With r2SCAN, we obtain for O$_{2}$Zr [P2$_{1}$/c] (baddeleyite structure, axes a < b < c, β = 99°, in shear on (011) along [100], other stresses relaxed) a length of the most stretched Zr–O bond at 14% shear strain of 2.506 Å.
Calculations on the aqueous-phase H$_{2}$SO$_{5}$ oxidation of the SiH(OH)$_{2}$-SiH$_{3}$ cluster model of Si at its Si-Si bond (3 further explicit waters, etchant at 1 mol/L, its parts already together, one-step oxidation) with ωB97M-V/SMD//B3LYP-D4 (remark: this method missed its lab check; the change with temperature is unreliable) yield a Gibbs free energy barrier at 80 °C (largest rise from the reactants or any preceding minimum) of 91.6 kJ mol⁻¹, a base-10 logarithm of the per-bond Eyring rate in s⁻¹ at 80 °C and a pre-associated etchant concentration of 1 mol L⁻¹ of -0.7, a Gibbs free energy barrier at 130 °C (largest rise from the reactants or any preceding minimum) of 101.5 kJ mol⁻¹ and a base-10 logarithm of the per-bond Eyring rate in s⁻¹ at 130 °C and a pre-associated etchant concentration of 1 mol L⁻¹ of -0.2.
With HSE06 on r2SCAN geometries, we obtain for an In atom (bonded to 5 O; 3.85 Å from the defect) at an O vacancy holding one H (charge -1; as H on metal; the missing O was bonded to 3 In and 1 Zn; nearest metals In at 1.6 Å, In at 2.0 Å, Zn at 2.3 Å, In at 2.7 Å and In at 3.6 Å) in amorphous oxide of In and Zn in the atomic ratio 1:3 (remark: such values missed their lab check, which had only other elements; a learned potential made the glass; it may ionize in a larger cell; metals trap two of the electrons, and in HSE06 such forms are almost never as stable as charge +1) a C_Q(¹¹⁵In) of 235 MHz.
With r2SCAN, we obtain for Mg$_{\mathrm{i}}$ in CW$_{2}$ [P$\bar{3}$1m] (remark: not checked against measurements) a heat of solution of Mg from bulk magnesium of 5.66 eV.
With LAK on r2SCAN geometries, we obtain for a Zn atom (bonded to 4 O; to 5 O without the defect; 2.15 Å from the defect) at an O vacancy holding one H (charge +1; as H on metal; the missing O was bonded to 2 Ga and 1 Zn; nearest metals Ga at 1.7 Å, Zn at 2.2 Å, Ga at 2.2 Å, Zn at 2.8 Å and Ga at 3.2 Å) in In-Ga-Zn oxide (amorphous, 2:3:1 metal atomic ratio) (remark: such values missed their lab check; a learned potential made the glass; includes a lasting rearrangement of the glass) a ⁶⁷Zn NMR quadrupolar coupling parameter C_Q of 9.3 MHz.
Calculations on Ag$_{\mathrm{Ga}}$ in β-Ga$_{2}$O$_{3}$ [C2/m] (charge 0, spin 1, on the Ga site with 6 O at a mean 2.00 Å, about Cs symmetry, nucleus: Ga with 6 O at 1.93 to 2.09 Å, 3.13 Å from the atom with the most spin, mean of 2 alike) with DD-PBE0 on HSE06 geometries yield a ⁶⁹Ga quadrupolar coupling constant C$_{Q}$ of 12.5 MHz and a net unpaired spin inside the atomic Voronoi polyhedron of -0.003 electrons.
With r2SCAN, we obtain for a Zn atom (bonded to 4 O; 3.76 Å from the defect) at an O vacancy (charge +2; the missing O was bonded to 1 Ga and 2 Zn; nearest metals Ga at 1.8 Å, Zn at 2.1 Å, Zn at 2.5 Å, Zn at 3.2 Å and Zn at 3.6 Å) in amorphous Ga-Zn oxide (Ga:Zn = 1:5) (remark: such values missed their lab check; a learned potential made the glass) a ⁶⁷Zn NMR quadrupolar coupling parameter C_Q of 28.2 MHz and an asymmetry η$_{Q}$ of the quadrupole coupling tensor of 0.40.
With RPBE on r2SCAN geometries, we obtain for Ag$_{\mathrm{Al}}$ in Al$_{3}$Ni$_{2}$ [P$\bar{3}$m1] (the lowest of the inequivalent sites) (remark: not checked against measurements) a dissolution energy of Ag with elemental bulk Ag and Al as reference states of 1.61 eV.
With HSE06 (partly with r2SCAN force constants) + T-matrix and Boltzmann transport, we obtain for Ga$_{\mathrm{C}}$ in beta-CSi (charge +1, 2 unpaired electrons, no free-carrier scattering) (remark: the same calculation in r2SCAN missed its lab check on dopants that give free carriers; the defect's scattering is probably a little low; leaves out scattering by the defect's spin or reorientation; may not be converged in the phonon mesh; rough, as it's largely extrapolated to long waves; rough, as its electronic state depends on the k-points) a κ$_{L}$ at room temperature with 1 × 10²¹ defects/cm³ of 60.4 W m⁻¹ K⁻¹.
Calculations on the band of the O-H stretch of weakly hydrogen-bonded OH bonded to In and Zn (one mode per cell) at the reacting site after the step O-H* + O-SiH2(NHtBu)* → (O)2SiH2* + tBuNH2 (earlier: SiH2(NHtBu)2 binds at O-H and loses NHtBu as tBuNH2) on OH-terminated amorphous InGaZnO$_{4}$ (6.9 OH nm⁻²) (1.2 nm² cell) with PBEsol (remark: such values missed their lab check in r2SCAN+rVV10; one small patch, and a learned potential made the glass; the product may have lower forms) yield a ν̃_harm of 3509 cm⁻¹.
Calculations on a tetragonal PbZr$_{0.5}$Ti$_{0.5}$O$_{3}$(001) thin film (space group P4mm) with silver (001) top and bottom electrodes shorted together (16 cation planes thick, ending in (Zr,Ti)O2 below and PbO above, ordered alloy, fcc Ag strained to fit the film, single domain, at the top electrode) with TASK on r2SCAN+rVV10 geometries (remark: the same calculation in r2SCAN+rVV10 missed its lab check; sensitive to the k-mesh; an interface reacted; includes any change in the interface's bonding) yield a switching-induced shift of the electron injection barrier (P away from minus toward the electrode) of 0.32 eV.
Calculations on an ordered monolayer of the alkyne C12H5F17 (R-C≡CH → RCC* + ½ H2, R = 1H,1H,2H,2H-perfluorodecyl) on Al(111) (clean surface) (3.63 molecules per nm², 1 per cell) with r2SCAN+rVV10 on rev-vdW-DF2 geometries (remark: not checked against measurements) yield a WF of the uncoated surface of 4.17 eV.
Calculations on a C atom (in C10H14InO4; bonded to 3 H and C; one of 4 alike) of the adsorbed product of the step O-H* + In(acac)3 → O-In(acac)2* + Hacac on hydroxylated w-ZnO(0001) with a bridging OH coverage of 5.6 nm⁻² (coverage 0.92 per nm²) with HSE06 ΔSCF on r2SCAN+rVV10 geometries (remark: not checked against measurements; the slab has an unscreened polarization field; the product may have lower forms) yield a core-level C 1s binding-energy shift (relative to C bonded to 3 H and C in gaseous In(acac)3) of -1.32 eV.
Calculations on a surface Hf atom (bonded to 5 O, and to O of the adsorbate; 0.8 Å below the adsorbate-free surface's top heavy atom) beside intact adsorbed N2O on HfO$_{2}$(001) (monoclinic, clean surface) (coverage 0.95 per nm²) with PBEsol ΔSCF on r2SCAN+rVV10 geometries (remark: its lab check passed, but had no case like this; the surface is metastable, as it has a lower form; its calibration, in a metal, may not carry over; less sure for a transition metal in a compound) yield a BE(Hf 4f7/2) relative to E$_{vac}$ of the surface prior to adsorption (single-line experimental calibration) of 21.84 eV.
With r2SCAN+rVV10, we obtain for (001)-oriented polar orthorhombic Hf$_{0.5}$Zr$_{0.5}$O$_{2}$ (space group Pca2_1) between short-circuited (110)-oriented molybdenum electrodes (8 cation planes thick, ordered alloy, bcc Mo strained to fit the film, single domain, polarization counted from cubic fluorite, with Ge in place of all the outermost cations at its top interface, polarized toward the top interface) (remark: the same calculation in HSE06 missed its lab check; an interface reacted) an electron barrier height for polarization directed away from the interface of 1.52 eV, a Schottky barrier for electrons Φ$_{Bn}$ (P toward the contact) of 1.04 eV, a hole SBH at the interface on the tail side of the polarization vector of 3.05 eV and a hole SBH at the interface on the head side of the polarization vector of 3.54 eV.
Calculations on Pd$_{\mathrm{Hf}}$ in ordered Hf$_{0.5}$Zr$_{0.5}$O$_{2}$ [Cmmm] with HSE06 (remark: a charge may not be stable) yield a 300 K emission peak width (FWHM) for capture of a CBM electron by the -1 charge state of 0.78 eV.
With r2SCAN, we obtain for an O atom (bonded to 1 Ga and 2 Zn; 2.87 Å from the defect) at an O vacancy holding one H (charge -1; as H on metal; the missing O was bonded to 1 Ga and 2 Zn; nearest metals Zn at 1.6 Å, Ga at 1.7 Å, Zn at 2.1 Å, Zn at 3.2 Å and Ga at 3.3 Å) in In-Ga-Zn oxide (amorphous, 1:1:2 metal atomic ratio) (remark: not checked against measurements; a learned potential made the glass; it may ionize in a larger cell; metals trap two of the electrons, and in HSE06 such forms are almost never as stable as charge +1; without the cell's charged background, about 0.2 eV higher per unit of positive charge; with the core hole its sign may differ) an initial-state oxygen 1s core-electron binding energy minus its mean value in the film without defects of -0.46 eV and an O 1s BE shift (initial state only, same atom, defective minus pristine) of -0.15 eV.
With r2SCAN on r2SCAN+rVV10 geometries, we obtain for 2H-WSe2 (P63/mmc) with P on 1% of the Se sites (3.2×10²⁰ cm⁻³) (bulk layered crystal, periodic array of neutral dopants, at the undoped r2SCAN+rVV10 lattice, no spin-orbit coupling) (remark: not checked against measurements) an E$_{V}$(doped) − E$_{V}$(undoped) with the host cores aligned of 0.064 eV, a band-unfolding weight of the VBM state of 92 %, a projection of the VBM state onto P of 3.3 %, a dopant-induced CB edge shift (host-core reference) of 0.016 eV, a spectral weight P$_{Km}$(k) of the conduction band edge state of 99 % and a proportion of the CBM wavefunction residing on P of 0.1 %.
Calculations on the O$_{\mathrm{i}}$-Si$_{\mathrm{La}}$ complex in hexagonal La$_{2}$O$_{3}$ [P$\bar{3}$m1] (charge -1, on the O site with 4 La at 2.37 to 2.45 Å, atom: O with 1 Si at 1.68 Å and 3 La at 2.63 to 2.77 Å, 1.7 Å from the defect) with r2SCAN yield a ground-state Bader charge of O of -1.56 e and an O Bader charge variation ΔQ with respect to the perfect lattice of -0.20 e.
Calculations on the sublimation 1/2 Al2(C17H32N3)2(OMe)2(Me)2(s) → AlC19H38N3O(g) (C17H32N3 has SMILES CCN(CC)C(=NC1CCCCC1)[N-]C1CCCCC1) (molecular crystal, space group C2/c, 2 formula units per primitive cell) with r2SCAN-D4//rev-vdW-DF2 (remark: the same calculation in rev-vdW-DF2 missed its lab check on differences between like compounds) yield a static energy of sublimation ΔE$_{sub}$, phonons and molecular vibrations excluded of 169.7 kJ mol⁻¹ and a Δ$_{sub}$H at 298 K of 166.1 kJ mol⁻¹.
Calculations on the etch step Cl(g) → Cl (on the site's own Ge), with none of the surface's bonds parted, though Ge-Ge is stretched to 3.0 Å (the first reaction of Cl• near the Ge-Si dimer bond of (*Ge)2(*SiCl)GeCl) on Si$_{0.5}$Ge$_{0.5}$(100)(2×1) with one Cl per dimer atom (at a site where one Ge atom starts bonded to Cl at 2.16, Ge at 2.44, Ge at 2.45, Si at 2.47 Å, 1.22 nm² cell) with HSE06-D3(BJ)//r2SCAN+rVV10 (remark: not checked against measurements; a structure isn't fully relaxed; its electronic state is in doubt; one random arrangement of the alloy; without the halogen atom's spin-orbit coupling) yield a reaction energy ΔE$_{r}$ from the isolated reactants to the product of -1.26 eV.
Calculations on Cl bound to the Ti vacancy in CNTi$_{2}$ [I4$_{1}$/amd] (Cl next to 5 Ti and 4 C and 5 N, host C displaced off the lattice sites) with r2SCAN yield a closest Cl-Ti contact of 2.37 Å, a closest Cl-C contact of 2.76 Å, a closest Cl-N contact of 2.92 Å, a distance from Cl to the nearest ideal C lattice site (vacant) of 0.27 Å and a separation between the chlorine atom and the closest vacant titanium lattice site of 1.9 Å.
Calculations on an isolated W adatom on Ta(110) whose top layer contains Mg at a fraction of 1/4 with transition-state theory on r2SCAN+rVV10 (remark: not checked against measurements; the search for paths was incomplete; the adatom is metastable, as it's lower once it enters or rearranges the surface; a saddle lies slightly off the traced path; the added element's arrangement is assumed) yield a per-path rate constant for hopping in the lowest-barrier direction at 25 °C of 3.7e-21 s⁻¹, a per-path rate constant for hopping in the lowest-barrier direction at 100 °C of 1.6e-14 s⁻¹, a per-path rate constant for hopping in the lowest-barrier direction at 250 °C of 5.8e-07 s⁻¹ and a per-path rate constant for hopping in the lowest-barrier direction at 400 °C of 0.0089 s⁻¹.
With r2SCAN, we obtain for Al on C's site next to O on C's site in C [Fd-3m] (charge -2, C1 symmetry, local vibrational mode: the only one, mainly a stretch of C-O) a ν$_{harm}$ of 1549 cm⁻¹, a harmonic vibrational frequency with ¹⁸O substituted for ¹⁶O at the defect O atom of 1509 cm⁻¹ and a harmonic LVM frequency ω with ¹³C instead of ¹²C at one C neighbor 1.28 Å from the defect O atom of 1521 cm⁻¹.
Calculations on the gas-phase dissociative ionization e⁻ + TiCp(OH)2 → TiCp(OH)⁺ + OH + 2 e⁻ with CCSD(T)//ωB97X-D3(BJ) (remark: not checked against measurements) yield a minimum energy thermochemically required for the reaction at 0 K of 11.11 eV.
Calculations on the Zn$_{\mathrm{Ga}}$-Mg$_{\mathrm{Ga}}$ complex in GaP (charge -1, spin 1/2, about Cs symmetry, nucleus: P with 4 Ga at 2.36 to 2.37 Å, 7.54 Å from the atom with the most spin) with HSE06 (remark: probably depends on the cell's size) yield a net unpaired spin inside the atomic Voronoi polyhedron of 0.030 electrons, a PAW-sphere s spin population of the atom of 0.001 electrons and a l = 1 component of the spin population in the atom's PAW sphere of 0.020 electrons.
With r2SCAN+rVV10, we obtain for a Ti atom (in I3Ti; bonded to 3 I, and to O and 2 Ir of the surface) of reacted TiI4 (split into I3Ti (on Ir and O) and I (on Ir)) on Ir(111), with a quarter layer of O in fcc hollows (2×2) (coverage 0.98 per nm²) (remark: other products may be lower) a minimum Ti–I bond length of 2.65 Å, a maximum bond distance r$_{max}$(Ti–I) of 2.92 Å, a titanium–oxygen bond distance to the surface of 1.71 Å, a length of the shortest bond from titanium to surface iridium of 2.64 Å, a largest Ti(adsorbate)–Ir(surface) bond distance of 3.37 Å and a height z (z = 0 at the top heavy atom of the adsorbate-free surface) of 1.3 Å.
Calculations on vacancy-mediated Cd diffusion in Al$_{3}$Ti [I4/mmm] (on Al's site, paired with a vacancy of Al) with r2SCAN (remark: in the lowest pair an atom of Ti has filled the Al vacancy and left its own site empty) yield a Q$_{Bader}$(Cd), lowest-energy state of -1.18 e, a magnetic moment of Cd in the lowest-energy state of 0.01 μ_B, a defect-induced volume change upon relaxation, lowest-energy state of 3.1 Å3, a minimum Cd-Al distance in the ground state of 2.76 Å and a minimum Cd-Ti distance in the ground state of 2.85 Å.
With LAK ΔSCF on r2SCAN geometries, we obtain for a Ti atom (bonded to 1 H at 2.04 Å, 3 N at 2.07 to 2.10 Å and 2 O at 2.16 to 2.38 Å; bonded to the added H; in the electrode's outer plane that the polarization points away from) at H on O's site (1.2 Å outside the electrode's outer plane that the polarization points away from) in a stack of orthorhombic Hf0.5Zr0.5O2 between TiN(111) electrodes with 5.6 more O per nm² (remark: atoms' shifts narrowly missed their lab check; one small model of the interface; the oxide has a head-to-head domain wall) a defect-induced shift in the Ti 2p binding energy of the same atom of -0.31 eV.
With PBEsol (partly with r2SCAN force constants) + T-matrix and Boltzmann transport, we obtain for C$_{\mathrm{i}}$ in zinc blende BN (charge -1, 1 unpaired electron, no free-carrier scattering) (remark: the same calculation in r2SCAN missed its lab check on dopants that give free carriers; the defect's scattering is probably a little low; leaves out scattering by the defect's spin or reorientation; from a small supercell, whose images affect the defect strongly) a defect concentration giving Δκ$_{L}$/κ$_{L}$,0 = −10% at room temperature of 4.3e+18 cm^-3 and a defect concentration giving Δκ$_{L}$/κ$_{L}$,0 = −50% at room temperature of 6.8e+19 cm^-3.
With r2SCAN with semicore states, we obtain for a Ga atom (bonded to 4 O at 1.84 to 1.89 Å) in amorphous Ga-Zn oxide (Ga:Zn = 1:1) (defect-free, quenched sample 6) (remark: such values missed their lab check; a learned potential made the glass; the sign means little, as η is near 1) a C_Q(⁷¹Ga) of 13.6 MHz.
With harmonic transition-state theory on rev-vdW-DF2, we obtain for the W(110) surface reaction step WF$_{6}$(s) + AlH$_{3}$(s) → WF$_{5}$(s) + AlH$_{3}$F(s), with (s) denoting an adsorbed surface species (remark: this method missed its lab check on barriers; an adsorbed state has a lower form, perhaps behind a barrier; the path may rise further; only an estimate, as no saddle converged) a log10 of the forward rate constant in s⁻¹ at 200 °C, per site at unit coverages of 9.5, a log10 of the forward rate constant in s⁻¹ at 300 °C, per site at unit coverages of 9.9 and a log10 of the forward rate constant in s⁻¹ at 400 °C, per site at unit coverages of 10.2.